Calculated properties

Formula, Space group, System, Method, Remark, Surface energy σ [J/m^2]
Sr3SnH2, Cmcm, (110) surface, DFT (r2SCAN), -, 0.7
discandium carbide (Sc2C), R-3m, (10-17) slab, DFT (r2SCAN), -, 1.3
cubic perovskite strontium tin oxide, -, (211) slab, DFT (r2SCAN), -, 1.5
Co5Pt2, C2/m, (112) slab, DFT (r2SCAN), -, 1.9
La3VO6, Cmc2_1, (110) slab, DFT (r2SCAN), -, 0.8
YAgS2, R3m, (10-14) surface, DFT (r2SCAN), -, 0.4
Ta2NbC2, R-3m, (01-15) slab, DFT (r2SCAN), -, 2.2
LiPdCd3, Cmcm, (151) surface, DFT (r2SCAN), -, 0.8
Rb4MgBr6, R-3c, (10-11) slab, r2SCAN+rVV10, -, 0.3
NbRhGe, Pnma, (112) slab, DFT (r2SCAN), -, 2.0
Hg8Cd3RuTe12, P1, (010) slab, DFT (r2SCAN), -, 0.2
BiAl(BO3)2, C2, (10-1) slab, r2SCAN+rVV10, -, 1.1
MgAgAl, Amm2, (120) surface, DFT (r2SCAN), -, 1.0
PtCuIn4, P4/mmm, (001) slab, DFT (r2SCAN), -, 1.0
Y2MgSe4, Fd-3m, (100) slab, DFT (r2SCAN), may be polar, 0.7
V3GaO, Cmcm, (110) slab, DFT (r2SCAN), -, 1.8